Compound & Symmetry & System & Functional & Remark & Electron band mass [m₀] & expt. \\
\hline
Cu2InAlO4 & C2/m & - & DFT-PBEsol & - & 0.51 & - \\
Sc3In2AlN6 & C2/m & -0.8% biaxial strain in the (001) plane & DFT-PBEsol & - & 0.50 & - \\
RbLiTa2O6 & Pmm2 & - & DFT-PBE & - & 0.49 & - \\
Ca$_2$AlTaO$_6$ & No. 87 & - & DFT (LDA) & - & 1.25 & - \\
Ca$_4$PSbO & No. 107 & +0.8% biaxial strain in the (001) plane & PBE+D3(BJ) & - & 0.23 & - \\
AlGaO$_3$ & No. 161 & -0.5% uniaxial strain along [0001] & DFT-PBEsol & - & 0.33 & - \\
Al$_3$PAsSb & No. 44 & - & DFT-PBEsol & doubtful & 0.33 & - \\
Zn$_2$SnSiO$_6$ & No. 146 & - & DFT (LDA) & - & 0.26 & - \\
NaCl-type thallium bromide & - & on the lattice of TlI & DFT-PBEsol & - & 0.35 & unstrained TlBr (CsCl structure, Pm-3m): electron mass 0.525 m_e (polaron mass, R point) \\
KAu$_3$S$_2$ & No. 12 & -2.25% biaxial strain in the (001) plane & PBE+D3 & - & 0.39 & - \\
Cr$_4$S$_3$Se$_3$ & No. 146 & -0.8% uniaxial strain along [0001] & DFT-r2SCAN & doubtful & 0.36 & - \\
titanium dioxide & No. 227 & - & MS2 & - & 1.01 & TiO2 (anatase, I41/amd): electron mass 1 m_e (approximate) \\